DFT results

[r2SCAN+rVV10] IrTa2O6 (space group P-3m1), lattice parameters set to Ru2IrO6 values: D(E) averaged from about 0.2 eV below to about 0.2 eV above EF = 0.535 states/eV per atom
[DFT-r2SCAN] Co2Rh2Y4BC (space group I4/mmm), uniaxial [001] strain of -0.5%: D(E) averaged from about 0.2 eV below to about 0.2 eV above EF = 0.353 states/eV per atom, near-EF spin polarization = -14.71 %, highest spin magnetic moment among all atomic sites = 0.997 μ_B
[DFT-r2SCAN] Pd5Zr3 (space group P4/mmm): D(E) averaged from about 0.2 eV below to about 0.2 eV above EF = 0.483 states/eV per atom, polycrystalline shear modulus in the Voigt-Reuss-Hill approximation = 49.76 GPa, aggregate Young's modulus Y (VRH) = 135.3 GPa, C11 = 202.8 GPa, C12 = 159.0 GPa, C13 = 113.7 GPa
[DFT-r2SCAN] CoFe3Si4 (space group R3), (0001) plane strained biaxially by +2.4%: D(E) averaged from about 0.2 eV below to about 0.2 eV above EF = 0.454 states/eV per atom, near-EF spin polarization = -56.02 %, highest spin magnetic moment among all atomic sites = 1.262 μ_B
[DFT-r2SCAN] Ru3V (space group I4/mmm), lattice parameters set to VNi3 values: D(E) averaged from about 0.2 eV below to about 0.2 eV above EF = 0.741 states/eV per atom, mean carrier speed at the Fermi energy = 6.126 10⁵ m/s
[r2SCAN+D3(BJ)] GaAlTa6P (space group P-6), lattice parameters set to Zr6AlGaP values: D(E) averaged from about 0.2 eV below to about 0.2 eV above EF = 0.596 states/eV per atom
[DFT-r2SCAN] InNi6 (space group R-3): D(E) averaged from about 0.2 eV below to about 0.2 eV above EF = 1.062 states/eV per atom, near-EF spin polarization = -65.16 %, highest spin magnetic moment among all atomic sites = 0.643 μ_B
[SCAN] Mo2N (space group I41/amd): D(E) averaged from about 0.2 eV below to about 0.2 eV above EF = 0.654 states/eV per atom
[DFT-PBEsol] TlZn7Ba2 (space group P-4m2): D(E) averaged from about 0.2 eV below to about 0.2 eV above EF = 0.683 states/eV per atom
[DFT-r2SCAN] Li8Pt (space group I4/mmm): D(E) averaged from about 0.2 eV below to about 0.2 eV above EF = 0.370 states/eV per atom
[DFT-HSE06] Y2Pt4PbGa (space group P-3m1): D(E) averaged from about 0.2 eV below to about 0.2 eV above EF = 0.433 states/eV per atom
[N12] Nb5W4Ta (space group P4/mmm): D(E) averaged from about 0.2 eV below to about 0.2 eV above EF = 0.840 states/eV per atom
[r2SCAN-L] Nb6Mg3Ag (space group Amm2), on the lattice of Nb6AgHg3: D(E) averaged from about 0.2 eV below to about 0.2 eV above EF = 0.750 states/eV per atom
[WC] AlB2-type hafnium diboride: D(E) averaged from about 0.2 eV below to about 0.2 eV above EF = 0.104 states/eV per atom
[PBEsol+SOC] IrFeMoGe (space group F-43m) (remark: not the ground state): D(E) averaged from about 0.2 eV below to about 0.2 eV above EF = 1.133 states/eV per atom, highest spin magnetic moment among all atomic sites = 2.303 μ_B, maximum on-site orbital magnetic moment (absolute value) = 0.068 μ_B
[DFT-PBEsol] Fe5Sc (space group P6/mmm), applied [1-100]–[11-20] shear of +1.5%: D(E) averaged from about 0.2 eV below to about 0.2 eV above EF = 0.893 states/eV per atom, near-EF spin polarization = 2.44 %, highest spin magnetic moment among all atomic sites = 1.909 μ_B, elastic strain energy = 0.823 meV per atom, τ = 1.353 GPa
[BEEF-vdW] Zn3Pt4Mn (space group Pmmm): D(E) averaged from about 0.2 eV below to about 0.2 eV above EF = 0.260 states/eV per atom, near-EF spin polarization = -16.77 %, highest spin magnetic moment among all atomic sites = 3.886 μ_B
[DFT-PBEsol] VAu (space group P4/mmm): D(E) averaged from about 0.2 eV below to about 0.2 eV above EF = 1.246 states/eV per atom, mean carrier speed at the Fermi energy = 3.453 10⁵ m/s
[r2SCAN+D3(BJ)] Co2S (space group Cmcm), applied [001]–[100] shear of +3%: D(E) averaged from about 0.2 eV below to about 0.2 eV above EF = 0.861 states/eV per atom, elastic strain energy = 4.971 meV per atom, τ = 3.879 GPa
[r2SCAN-L] Pt2Al3 (space group P63/mmc): D(E) averaged from about 0.2 eV below to about 0.2 eV above EF = 0.415 states/eV per atom
[DFT-r2SCAN] HgGeBi2 (space group I-42d), uniaxial [110] strain of +0.8%: D(E) averaged from about 0.2 eV below to about 0.2 eV above EF = 0.148 states/eV per atom, elastic strain energy = 0.245 meV per atom, σ (uniaxial, tension positive) = 0.305 GPa
[rSCAN] Ga3In2Mg3 (space group Immm): D(E) averaged from about 0.2 eV below to about 0.2 eV above EF = 0.372 states/eV per atom
[TM] Pd2ZrMg (space group P63/mmc): D(E) averaged from about 0.2 eV below to about 0.2 eV above EF = 0.658 states/eV per atom, ΔE (vs. Fm-3m phase) = 54.26 meV per atom
[WC] La (lanthanum) (space group I4/mmm): D(E) averaged from about 0.2 eV below to about 0.2 eV above EF = 2.004 states/eV per atom, mean carrier speed at the Fermi energy = 3.998 10⁵ m/s